DFT results

RbSr(BH$_4$)$_3$ in Pna2$_1$, orthorhombic; r²SCAN; electronic permittivity: 2.48; refractive index: 1.58; birefringence: 0.003; reflectance below the gap: 0.050; electronic polarisability: 15.1 Å³ per formula unit; highest polar longitudinal frequency: 2480 cm-1
NaNd$_2$RuO$_6$ in P2$_1$/c, monoclinic; HSE; electronic permittivity: 4.69; refractive index: 2.17; birefringence: 0.067; reflectance below the gap: 0.136; electronic polarisability: 17.0 Å³ per formula unit
glaserite-type K3Na(SeO4)2 in P-3m1; r²SCAN; electronic permittivity: 2.43; refractive index: 1.56; birefringence: 0.020; reflectance below the gap: 0.048; electronic polarisability: 17.0 Å³ per formula unit; highest polar longitudinal frequency: 963 cm-1
AgMgVO$_4$ in I$\bar{4}$, tetragonal; HSE; electronic permittivity: 3.17; refractive index: 1.78; birefringence: 0.071; reflectance below the gap: 0.079; electronic polarisability: 10.8 Å³ per formula unit
BaSrSiS$_4$ in P2$_1$/m, monoclinic; r2SCAN and r2SCAN+rVV10; electronic permittivity: 4.46; refractive index: 2.11; birefringence: 0.035; reflectance below the gap: 0.128; electronic polarisability: 22.8 Å³ per formula unit; highest polar longitudinal frequency: 575 cm-1
Ba$_3$PtO$_6$ in C2/m, monoclinic; HSE; electronic permittivity: 6.18; refractive index: 2.49; birefringence: 0.113; reflectance below the gap: 0.182; electronic polarisability: 25.5 Å³ per formula unit
SrFeRuO$_6$ in P312, trigonal; HSE; electronic permittivity: 6.57; refractive index: 2.56; birefringence: 0.976; reflectance below the gap: 0.192; electronic polarisability: 18.3 Å³ per formula unit
Y$_2$Hf$_2$O$_5$Se$_2$ in I4/mmm, tetragonal; HSE; electronic permittivity: 4.99; refractive index: 2.23; birefringence: 0.102; reflectance below the gap: 0.146; electronic polarisability: 25.8 Å³ per formula unit